Calculations on the CoAl(110) (Pm-3m)/AlAs(110) (F-43m) interface with r2SCAN+rVV10 (remark: this method failed a lab check: work of separation) yield a work of separation of 2.00 J/m².

With DFT-r2SCAN, we obtain for CdIn2GeN4 (#121) an electron mass in the lightest direction of 0.07 mₑ, an electron mass in the heaviest direction of 0.08 mₑ, an electrons' distance to the next band at their edge of 3.01 eV, an electrons' least distance to the next band, among the states near their edge of 2.93 eV, a distance from the electrons' edge to the other spin's of 0.00 eV and a hole mass in the lightest direction of 0.70 mₑ.

With r2SCAN+rVV10, we obtain for the Nb(110) (Im-3m)/YScO3(100) (Pnma) interface, fit 2 a shortest distance across of 2.04 Å and an interface dipole of 2.13 eV.

Calculations on BiOCl on ZrS3 with HSE06 with r2SCAN's spin-orbit shift yield a theoretical lower sheet's gap of 2.01 eV and a theoretical upper sheet's gap of 3.51 eV.

With r2SCAN+rVV10, we obtain for the FeRh(110) (Pm-3m)/CuTe(001) (Pmmn) interface a work of separation of 1.42 J/m², a shortest distance across of 2.66 Å and a contact potential of 0.285 eV.

Calculations on Ti in the Cu matrix (T = 500 K) with DFT-r2SCAN yield a free energy of segregation to grain boundaries of -0.433 eV, a segregation energy at the deepest site of -0.527 eV and a volume added per dissolved atom of 5.16 Å³.

With HSE06 + SOC, we obtain for Si0.84375Ge0.15625/Si on Si0.5Ge0.5(001) an electron barrier from the first layer into the second of -0.127 eV, a hole barrier from the first layer into the second of 0.0710 eV, a theoretical first layer's gap of 0.849 eV and a theoretical second layer's gap of 0.793 eV.

With r2SCAN+rVV10 with HSE06 band edges, we obtain for a vertical PtSSe/MoSTe heterostructure of monolayers an electron barrier from the lower sheet into the upper of -0.567 eV.

Calculations on P4/nmm BiOF(001) on Fd-3m Si(110), fit 2 with r2SCAN+rVV10 with HSE06 band edges yield a valence offset (film less substrate) of -3.40 eV and a conduction offset (film less substrate) of -0.315 eV.

With r2SCAN+rVV10, we obtain for the B13C2(01-12) (R-3m)/Sr2B2O5(100) (P21/c) interface (remark: this method failed a lab check: work of separation) a work of separation of 1.81 J/m².

Calculations on the CaI2(0001) (P-3m1)/GaSb(111)A (F-43m) interface with r2SCAN+rVV10 yield a work of separation of 0.246 J/m², a shortest distance across of 3.51 Å and an interface dipole of -0.469 eV.

Calculations on an In(101) contact to monolayer Bi2Te3 with r2SCAN+rVV10 yield a unrelaxed work of separation of 0.455 J/m², a spacing of 3.10 Å, a work function of the contact of 3.94 eV and a change of vacuum level on adding the sheet of 0.333 eV.

With r2SCAN+rVV10, we obtain for the RbHoS2(10-14) (R-3m)/CuInSe2(110) (I-42d) interface a work of separation of 0.569 J/m², a shortest distance across of 2.29 Å and an interface dipole of -1.51 eV.

Calculations on BaTaO3 (Pm-3m) with DFT-r2SCAN yield a mass that the first step takes up as Cu of 4.3 %.

Calculations on an Au(100) (Fm-3m) contact on ScPtSb(100) (F-43m) with r2SCAN+rVV10 with HSE06 band edges (remark: this method failed a lab check: a barrier's change between two metals on one substrate) yield an electron barrier of 0.799 eV and a hole barrier of -0.0224 eV.

Calculations on the Hf(0001) (P63/mmc)/Ti5Si3(0001) (P63/mcm) interface with r2SCAN+rVV10 yield a work of separation of 3.68 J/m², a shortest distance across of 2.59 Å and a contact potential of 0.159 eV.

With r2SCAN+rVV10, we obtain for a vertical WSeS/Bi2Se3 heterostructure of monolayers a binding energy of 15.3 meV/Å², a spacing of 3.40 Å and an interface dipole of -0.0229 eV.

Calculations on the CdP2(100) (Pna21)/BN(110) (F-43m) interface with r2SCAN+rVV10 yield a work of separation of 0.464 J/m², a shortest distance across of 2.16 Å and an interface dipole of -0.652 eV.

With r2SCAN+rVV10, we obtain for the VNi3(001) (I4/mmm)/TiN(100) (Fm-3m) interface a work of separation of 2.77 J/m², a shortest distance across of 2.00 Å and a contact potential of 1.74 eV.

Calculations on Pnma CaZrO3(001) on P-4m2 InGaP2(100) [zincblende (110)] with r2SCAN+rVV10 with HSE06 band edges yield a valence offset (film less substrate) of -2.92 eV and a conduction offset (film less substrate) of 0.931 eV.

With r2SCAN+rVV10, we obtain for I4/mcm Hf2Si(211) on F-43m BP(110) a shortest distance across of 2.04 Å and an interface dipole of -1.09 eV.

Calculations on the CuAu3(100) (Pm-3m)/BaSiO3(001) (P212121) interface with r2SCAN+rVV10 yield a shortest distance across of 1.94 Å and an interface dipole of 1.94 eV.

With r2SCAN+rVV10 with HSE06 band edges, we obtain for Ge(111) (Fd-3m) grown on HfS2(0001) (P-3m1) a valence offset (film less substrate) of 1.37 eV and a conduction offset (film less substrate) of 0.195 eV.

With r2SCAN+rVV10, we obtain for an Y(0001) contact to monolayer BiOI (remark: the sheet didn't stay whole) a unrelaxed work of separation of 1.34 J/m², a spacing of 2.63 Å, a work function of the contact of 3.42 eV and a change of vacuum level on adding the sheet of 0.702 eV.